DFT results

| Compound | Space group | Theory | Result |
|---|---|---|---|
| VSn2 | I4/mcm | r²SCAN + spin-orbit coupling | orbital moments (spins along c, V) -0.040 μB; orbital moments (spins along a, V) -0.031 μB |
| PbSe3 | Pnma | r²SCAN+rVV10 | energy of formation -0.2 eV/atom |
| C2H5N2Cl | Cmc21, #36 | r²SCAN+rVV10 shifted to the HSE06 gap | onset of direct absorption at 1 per μm 6.37 eV; calculated onset above band gap 0.02 eV; onset of direct absorption at 10 per μm 6.66 eV; direct absorption at 589 nm 0.00 per μm; efficiency of an ideal solar cell 0.5 μm thick by direct absorption 0.0 % |
| CaLa6Mg5 | Cmmm | r2SCAN | energy of formation -0.1 eV/atom |
| Al6 Nb1 V1 | P4/mmm, #123 | r2SCAN | permittivity at 633 nm (ε1) 18; permittivity at 633 nm (ε2) 25 |
| Rh2Pt9Cu | P4/mmm | r2SCAN | electrons per atom (filled shells, Rh 4d) 8.2; band centre from the Fermi level (filled shells, Rh 4d) -2.70 eV; electrons per atom (filled shells, Pt 5d) 8.9; band centre from the Fermi level (filled shells, Pt 5d) -3.56 eV; electrons per atom (filled shells, Cu 3d) 9.7; band centre from the Fermi level (filled shells, Cu 3d) -2.20 eV |
| Cr1 Pt2 Rh5 | I4/mmm, #139 | r2SCAN | mean interband ε2 from 800 to 2500 nm 76 |
| Ba1 Ca1 Pd1 | Pmma, #51 | r²SCAN+rVV10 | plasma frequency 1.91 eV; rms Fermi velocity 4.17 ×10⁵ m/s; resistivity times mean free path 60.5 ×10⁻¹⁶ Ω m²; lowest plasma frequency 1.78 eV; highest plasma frequency 1.98 eV; resistivity times mean free path along best axis 57.0 ×10⁻¹⁶ Ω m² |